Computed values

[PET-OMat-S (machine-learned potential)] In1 N4 Sc2 Y1 (P1): bulk modulus = 168 GPa
[MACE-MPA-0 (machine-learned potential)] Cu2 Ru1 Ti3 (Pmmn): bulk modulus = 138 GPa
[SevenNet-l3i5 (machine-learned potential)] FePt2Ni (P-6m2): bulk modulus = 296 GPa
[r2SCAN] ZrSiN2O (P21): bulk modulus = 76 GPa
[PET-OMAD-S+D3(BJ) (machine-learned potential)] YGaN2 (R-3m) (remark: doubtful: the cell is unstable against strain in DFT): bulk modulus = 181 GPa
[GFN1-xTB (tight binding)] Ge (Ia-3): bulk modulus = 63 GPa; vs experiment: Ge (phase not stated): bulk modulus 77 GPa (powder, from equation-of-state fit, energy-dispersive X-ray diffraction)
[PBE] Pd (Fm-3m): bulk modulus = 169 GPa; vs experiment: bulk modulus 180.8 GPa (fcc)
[PET-OMat-S (machine-learned potential)] Fe4 Ni3 Pt1 (C2/m): bulk modulus = 172 GPa